Simulation summary

MoSi in Pnma was studied in r2SCAN, where its average Bader volume per Mo atom equals 14.9 Å3 and its average Bader volume per Si atom equals 13.0 Å3.
Within r²SCAN+rVV10, C16H10O5 in Pc is found to have an average Bader volume per C atom of 9.4 Å3, an average Bader volume per H atom of 6.1 Å3 and an average Bader volume per O atom of 16.2 Å3.
Within r2SCAN, Ga5Cu7Zr in Imm2 is found to have an average Bader volume per Zr atom of 14.9 Å3, an average Bader volume per Cu atom of 12.6 Å3 and an average Bader volume per Ga atom of 14.8 Å3.
Fr2RbInI6 in Fm-3m was studied in r²SCAN+rVV10, where its average Bader volume per Fr atom equals 52.3 Å3, its average Bader volume per Rb atom equals 26.3 Å3, its average Bader volume per In atom equals 17.0 Å3 and its average Bader volume per I atom equals 56.4 Å3.
HfSc2K2Se6 in C2/m was studied in r²SCAN+rVV10, where its average Bader volume per K atom equals 21.7 Å3, its average Bader volume per Sc atom equals 10.7 Å3, its average Bader volume per Hf atom equals 13.2 Å3 and its average Bader volume per Se atom equals 36.2 Å3.
ReGaSi in P4/nmm was studied in r2SCAN, where its average Bader volume per Re atom equals 17.8 Å3, its average Bader volume per Ga atom equals 12.3 Å3 and its average Bader volume per Si atom equals 10.7 Å3.
PbSr2Ge2 in Cmmm was studied in r2SCAN, where its average Bader volume per Sr atom equals 21.0 Å3, its average Bader volume per Pb atom equals 44.6 Å3 and its average Bader volume per Ge atom equals 29.4 Å3.
Pd in Im-3m was studied in r2SCAN, where its average Bader volume per Pd atom equals 15.0 Å3.